First-principles data

When Ag2ZnSiSeS3 [P1, No. 1] is calculated with LDA, the energy of formation is -0.54 eV per atom.

When the zinc mercury titanium oxide ZnHgTi2O6 [R3, No. 146] is calculated with r2SCAN+D3(BJ), the computed smallest direct gap is 2.958 eV.

When the cadmium zinc oxide CdZn2O3 [P3m1, No. 156] is calculated with r²SCAN, the volume is 13.2 Å³ per atom.

We ran r²SCAN on the tin carbide Sn5C3 [R3m, No. 160] and found that its density is 6.338 g/cm³, its mean distance to the nearest neighbour is 2.105 Å, its lattice constant a is 3.481 Å, its lattice constant c is 47.16 Å and its mean distance from the Sn site to its first shell of neighbours is 2.536 Å.

When the Ta-Cu compound Ta3Cu [Pm-3n, No. 223] is calculated with PBEsol, the volume is 16.3 Å³ per atom.

We ran PBEsol on RbO2Cl [Cmcm, No. 63] ([001]–[100] shear strain: +3.6%) (remark: without LO-TO splitting) and found that its top optical phonon is 804 cm⁻¹.

When the Cu-Au compound CuAu2 [C2/m, No. 12] is calculated with PBEsol, the lowest optical phonon at the zone centre (negative if imaginary) is 54.87 cm⁻¹.

We ran PET-MAD-S 1.6 (machine-learned potential) on the Cd-Pt-Ag compound Cd2PtAg [P4/mmm, No. 123] and found that its energy of formation is -0.24 eV per atom.

When the barium lutetium arsenide BaLu2As2 [I4/mmm, No. 139] is calculated with HSE06 (remark: without LO-TO splitting), the top optical phonon is 176 cm⁻¹.

When In4AsBi3 [Pmm2, No. 25] is calculated with PBEsol, the energy of formation is 0.01 eV per atom.

We ran LDA on the potassium lead iridium hydride KPbIrH6 [F-43m, No. 216] (remark: without LO-TO splitting) and found that its top optical phonon is 1989 cm⁻¹.

When Hf2Ti2CN3 [Pmmm, No. 47] (in the Hf2Zr2CN3 lattice) is calculated with LAK, the density of states within about 0.2 eV of the Fermi level is 0.374 states/eV per atom.

When the V-Mo-Ni compound VMoNi10 [P-1, No. 2] is calculated with r²SCAN, the density is 9.277 g/cm³, the mean distance to the nearest neighbour is 2.453 Å, the lattice constant a is 4.343 Å, the lattice constant b is 5.557 Å, the lattice constant c is 6.108 Å and the mean distance from V to its 12 nearest neighbours is 2.482 Å.

When RbK3Br4F4 [Amm2, No. 38] is calculated with r²SCAN, the hole mass (harmonic mean over directions) is 1.835 m_e, the highest zone-centre vibration of the computed cell is 299.0 cm⁻¹ and the energy of mixing from KBrF and RbBrF in the I4/mmm structure is 4.171 meV/atom.

We ran PBEsol on InB4N5 [Imm2] and found that its energy of formation is -0.69 eV per atom.

When NiGe2 (nickel digermanide) [Pnnm, No. 58] is calculated with r2SCAN+rVV10, the density of states within about 0.4 eV of the Fermi level is 0.360 states/eV per atom.

When AlGa2P2Sb [Cm, No. 8] ((100) biaxial strain, ε = -1%) is calculated with TPSSh, the computed band gap is 1.28 eV.

When YAl3O6 [R-3] is calculated with r²SCAN, the mean electron mass is 0.46 electron masses.

When BSF [Amm2, No. 38] is calculated with rVV10 (remark: without LO-TO splitting), the top optical phonon is 1289 cm⁻¹.

We ran PBEsol on the Rh-Pd-Zn compound Rh2PdZn3 [P4/mmm, No. 123] and found that its density of states within about 0.2 eV of the Fermi level is 0.414 states/eV per atom.

We ran HSE06 on the Mg-Ti-Ru-Ir compound MgTiRuIr [F-43m, No. 216] ((111) biaxial strain, ε = +1%) (remark: without LO-TO splitting) and found that its top optical phonon is 356 cm⁻¹.

We ran SevenNet-l3i5 (machine-learned potential) on the Nb-Pt-Al compound NbPtAl2 [P4/mmm, No. 123] (+1.5% uniaxial strain parallel to [001]) (remark: without LO-TO splitting) and found that its top optical phonon is 361 cm⁻¹.

We ran PET-OMat-S (machine-learned potential) on LaNi3Cu2 [P6/mmm] (+2.4% biaxial strain in the (0001) plane) and found that its lowest optical phonon at the zone centre (negative if imaginary) is 52.70 cm⁻¹.

When the silver silicide AgSi [Immm, No. 71] is calculated with MACE-MPA-0 (machine-learned potential), the volume is 18.2 Å³ per atom.